Simulation summary

The reaction Ga-O-H* + GaMe3 → Ga-O-GaMe2* + CH4 (next cycle's ligand exchange; following O-H* + GaMe3 → O-GaMe2* + CH4 and then O-GaMe2* + H2O → O-GaMe(OH)* + CH4 and then O-GaMe(OH)* + H2O → O-Ga(OH)2* + CH4; the grafted Ga is bonded to one O and one OH of the surface) on α-cristobalite SiO2(101) with a single-silanol density of 4.9 nm⁻² (slab area 1.63 nm² per cell) was studied in transition-state theory on r2SCAN+rVV10 (remark: this method missed its lab check on barriers; a higher saddle may lie on the way; a lower path may exist; the starting surface has a lower form), where its log10 of the rate constant of crossing the barrier in s⁻¹ (from the adsorbed state, 300 °C) equals 5.4 and its log10 of the rate constant of crossing the barrier in s⁻¹ (from the adsorbed state, 400 °C) equals 6.6.